| Formula | Space group | Case | Functional | Remark | Calculated electronic band gap [eV] |
|---|---|---|---|---|---|
| orthorhombic HfSi<sub>3</sub>C<sub>4</sub> | Amm2 | atomic ordering with Amm2 symmetry | GGA-PBEsol | - | 0.9 |
| Pb2SnCdTe4 | R3m | R3m order with 30% unlike pairs | GGA-PBEsol | doubtful: the gap is so narrow that the bands may be crossed or inverted | 0.1 |